r2SCAN predicts that Cs2Ba2STe2 (C2/m) has a conduction-band effective mass of 0.30 mₑ.
LDA gives Ge2Bi2S5 (P-3m1) (remark: doubtful: the gap is so narrow that the bands may be inverted) a conduction-band effective mass of 0.19 mₑ.
HSE06+D3 gives H3PO4 (Cm) (at p = 1 GPa) a conduction-band effective mass of 0.50 mₑ.
GLLB-SC predicts that AgAuZnSiS4 (I-4) (+1% biaxial strain in the (001) plane) has a conduction-band effective mass of 0.20 mₑ.
GAM predicts that Cu3Al2GaSe6 (C2) has a conduction-band effective mass of 0.20 mₑ.
rVV10 gives MnGeI4 (C2/m) (remark: doubtful) a conduction-band effective mass of 1.46 mₑ.
rev-vdW-DF2 predicts that Al2TeSe (P-6m2) has a conduction-band effective mass of 0.54 mₑ.
r2SCAN gives Rb2Zn3Cd5P2As4 (Fmm2) a conduction-band effective mass of 0.26 mₑ.
HSE06 predicts that Al4SiC4 (P63mc) has a conduction-band effective mass of 0.32 mₑ.
PBEsol predicts that Pb5HgSe3Te3 (P3m1) (remark: doubtful) has a conduction-band effective mass of 0.20 mₑ.
TM gives C16H11BrO (P1) (remark: doubtful) a conduction-band effective mass of 5.74 mₑ.
LDA predicts that NaSnF2I (P21/m) has a conduction-band effective mass of 0.72 mₑ.
r²SCAN+D3(BJ)-ATM gives C16H12N8S2 (P-1) (remark: doubtful) a conduction-band effective mass of 5.24 mₑ.
GFN1-xTB (tight binding) predicts that W3S2Se4 (P3m1) (remark: doubtful: it relaxed to a cell whose proportions differ from the given one's by over 8%) has a conduction-band effective mass of 0.56 mₑ.
TPSS predicts that Ga4CO4 (Cmc21) has a conduction-band effective mass of 0.26 mₑ.
r²SCAN+rVV10 gives C4H16B5NO11 (P1) (biaxially strained by +0.75% in the (001) plane) a conduction-band effective mass of 0.71 mₑ.
HSEsol predicts that TlGaTe2 (Ama2) has a conduction-band effective mass of 0.47 mₑ.
r²SCAN+rVV10 predicts that C14H14N4O4 (P-1) (biaxially strained by +1.5% in the (001) plane) (remark: doubtful) has a conduction-band effective mass of 3.13 mₑ.
r2SCAN predicts that GeSiO4 (P-421m) (+0.8% biaxial strain in the (001) plane) has a conduction-band effective mass of 0.37 mₑ.
PBEsol gives MgSc2SnO6 (R3) a conduction-band effective mass of 0.54 mₑ.
r2SCAN gives SrMgCr2O8 (I-4m2) a conduction-band effective mass of 1.53 mₑ.
mBJ gives MgY2SiN4 (I-42m) a conduction-band effective mass of 0.38 mₑ.
PBEsol gives wurtzite BeTe (remark: doubtful) a conduction-band effective mass of 0.36 mₑ.
PBEsol predicts that MgScInSiO6 (R3) has a conduction-band effective mass of 0.41 mₑ.